First-principles data

HSE06 on r2SCAN+rVV10 geometries predicts that brookite TiO2 with 2 Al for Ti and 2 F for O in 8 formula units (lowest arrangement found, stress-free, space group P-1) (remark: not checked against measurements; the brookite cell's phonons weren't tested) has a theoretical electronic band gap of 4.35 eV.

transition-state theory on r2SCAN+rVV10 with rev-vdW-DF2's prefactor predicts that Cu adatom on bare TiN(111), Ti-terminated (remark: this method missed its lab check on barriers; the program warned about an electronic state; the slab's magnetism may be an artefact; only a scale, as the barrier is under 3 kT) has a k_hop per path along the easiest direction (T = 250 °C) of 1.5e+11 s⁻¹ and a k_hop per path along the easiest direction (T = 400 °C) of 2.5e+11 s⁻¹.